Computed values

Q: What does GAM give for 4H-gold (started as P63/mmc)?
A: The ρλ product along [001] is 9.401 10⁻¹⁶ Ω m².

Task: estimate the r2SCAN meta-GGA result for trigonal In2 Pt2 Sn1 [P-3m1].
Answer: ρλ product along [001] 29.49 10⁻¹⁶ Ω m²

Task: estimate the DFT (PBEsol) result for tetragonal TaGe2 (tantalum digermanide) [I4/mcm].
Answer: ρλ product along [001] 9.848 10⁻¹⁶ Ω m²

Task: estimate the DFT (PBEsol) result for trigonal Ga1 Mg2 Pd3 [P-3m1] (on the lattice of Mg2Pd3Sn).
Answer: ρλ product along [001] 9.602 10⁻¹⁶ Ω m²

Q: What does DFT (PBEsol) give for hexagonal Cu1 Ge1 Sr1 [P63/mmc]?
A: The ρλ product along [001] is 81.57 10⁻¹⁶ Ω m².

Q: What does r2SCAN meta-GGA give for tetragonal Au2 In1 Si3 [P-4m2]?
A: The ρλ product along [001] is 13.48 10⁻¹⁶ Ω m².

Task: estimate the DFT (PBEsol) result for AlB2-type MgB2 [P6/mmm].
Answer: ρλ product along [001] 10.49 10⁻¹⁶ Ω m²

Q: What does DFT (PBEsol) give for trigonal In3 Ni2 [P-3m1]?
A: The ρλ product along [001] is 18.52 10⁻¹⁶ Ω m².

Task: estimate the r2SCAN meta-GGA result for TaPd2P2 [P-3m1].
Answer: ρλ product along [001] 10.68 10⁻¹⁶ Ω m²

Task: estimate the DFT (PBEsol) result for hexagonal Sb1 Zn2 [P63/mmc].
Answer: ρλ product along [001] 6.678 10⁻¹⁶ Ω m²

Task: estimate the DFT (PBEsol) result for tetragonal La1 Si1 Zn3 [I4mm] (on the lattice of LaZn3Al).
Answer: ρλ product along [001] 17.38 10⁻¹⁶ Ω m²

Q: What does DFT (PBEsol) give for cubic Al1 N1 Y3 [Pm-3m] (-0.8% biaxial strain in the (111) plane)?
A: The ρλ product along [001] is 22.04 10⁻¹⁶ Ω m², the strain energy per atom is 1.746 meV/atom and the mean in-plane stress (negative in compression) is -1.697 GPa.